DFT results

r2SCAN gives Pt2SnGe2 (space group C2/m, monoclinic) an unscreened Drude plasma energy of 5.41 eV, a minimum Drude plasma frequency over polarization directions of 4.85 eV, an energy of the lowest plasmon mode of 18.20 eV, a solar energy absorption of an opaque layer of 41 %, a fraction of daylight transmitted by a 10-nm-thick film of 22 % and a hyperbolic spectral bandwidth Δ(ħω) of 0.00 eV.
r2SCAN predicts that Y6GaS4 (space group Cmcm) has an unscreened Drude plasma energy of 2.42 eV, a minimum Drude plasma frequency over polarization directions of 1.88 eV, an energy of the lowest plasmon mode of 14.90 eV, a plasmonic figure of merit −ε′/ε″ at 633 nm of 0.45, a solar energy absorption of an opaque layer of 45 % and a fraction of daylight transmitted by a 10-nm-thick film of 44 %.
r2SCAN predicts that TiCuSi (space group Pnma, orthorhombic) has an unscreened Drude plasma energy of 2.67 eV, a minimum Drude plasma frequency over polarization directions of 2.32 eV, an energy of the lowest plasmon mode of 18.77 eV, a solar energy absorption of an opaque layer of 47 %, a fraction of daylight transmitted by a 10-nm-thick film of 26 % and a hyperbolic spectral bandwidth Δ(ħω) of 0.00 eV.
r2SCAN predicts that CaYNi4P4 (space group P4/mmm, tetragonal) has an unscreened Drude plasma energy of 4.17 eV, an energy of the lowest plasmon mode of 18.85 eV, a solar energy absorption of an opaque layer of 49 %, a fraction of daylight transmitted by a 10-nm-thick film of 34 %, a hyperbolic spectral bandwidth Δ(ħω) of 0.00 eV and an average imaginary part of the interband relative permittivity (800–2500 nm) of 23.
r2SCAN gives Y4Ge5Si2 (space group P2/m, monoclinic) an unscreened Drude plasma energy of 3.73 eV, a minimum Drude plasma frequency over polarization directions of 2.88 eV, an energy of the lowest plasmon mode of 15.40 eV, a plasmonic figure of merit −ε′/ε″ at 633 nm of 0.23, a solar energy absorption of an opaque layer of 38 % and a fraction of daylight transmitted by a 10-nm-thick film of 21 %.
r2SCAN gives TiRhZn2 (space group Pmmn, orthorhombic) an unscreened Drude plasma energy of 3.77 eV, a minimum Drude plasma frequency over polarization directions of 3.21 eV, an energy of the lowest plasmon mode of 14.45 eV, a plasmonic figure of merit −ε′/ε″ at 633 nm of 0.02, a solar energy absorption of an opaque layer of 44 % and a fraction of daylight transmitted by a 10-nm-thick film of 22 %.
r2SCAN gives HfZr2Ru5B2 (space group P4/mbm, tetragonal) an unscreened Drude plasma energy of 3.40 eV, a minimum Drude plasma frequency over polarization directions of 3.34 eV, an energy of the lowest plasmon mode of 22.26 eV, a solar energy absorption of an opaque layer of 47 %, a fraction of daylight transmitted by a 10-nm-thick film of 18 % and a hyperbolic spectral bandwidth Δ(ħω) of 0.00 eV.
r2SCAN predicts that cobalt digermanide (space group C2/m, monoclinic) has an unscreened Drude plasma energy of 3.85 eV, a minimum Drude plasma frequency over polarization directions of 2.65 eV, an energy of the lowest plasmon mode of 19.43 eV, a solar energy absorption of an opaque layer of 47 %, a fraction of daylight transmitted by a 10-nm-thick film of 18 % and a hyperbolic spectral bandwidth Δ(ħω) of 0.00 eV.